* non-crystalline In-Zn oxide of metal composition In:Zn = 5:1, In atom (bonded to 5 O; 3.64 Å from the defect) at an O vacancy (charge +2; the missing O was bonded to 4 In; nearest metals In at 2.4 Å, In at 2.4 Å, In at 2.6 Å, In at 2.7 Å and In at 3.6 Å): LAK on r2SCAN geometries (remark: such values missed their lab check, which had only other elements; a learned potential made the glass) ¹¹⁵In quadrupole coupling C_Q (eQV_zz/h) -321 MHz
* amorphous mixed oxide of indium, gallium and zinc in the atomic proportions 3:2:1, In atom (bonded to 6 O; 3.64 Å from the defect) at an O vacancy (charge 0; the missing O was bonded to 1 In, 1 Ga and 1 Zn; nearest metals Zn at 2.1 Å, In at 2.3 Å, Ga at 2.5 Å, Ga at 2.6 Å and Zn at 3.2 Å): HSE06 on r2SCAN geometries (remark: such values missed their lab check, which had only other elements; a learned potential made the glass) ¹¹⁵In quadrupole coupling C_Q (eQV_zz/h) 226 MHz